First-principles data

According to PBE+D2, Al8C4S3O in R3m (remark: doubtful: it includes the strain energy of another functional's geometry) has a formation energy referenced to the R3m phases of Al2CO and Al2CS of 8.905 meV/atom.